PBEsol gives Ni3AgIn6 (P3m1) (-3.6% biaxial strain in the (11-20) plane) a perpendicular strain ε⊥ along the (11-20) normal of 3.473 %.
PBE+D3(BJ) gives trigonal Se (+1.2% (11-20) biaxial strain) a perpendicular strain ε⊥ along the (11-20) normal of -1.162 %.
r2SCAN predicts that InScO3 (P3m1) (+2.4% (11-20) biaxial strain) has a perpendicular strain ε⊥ along the (11-20) normal of -2.139 %.
PBE predicts that Zr3PtS8 (R-3m) (-1% (11-20) biaxial strain) has a perpendicular strain ε⊥ along the (11-20) normal of 0.533 %.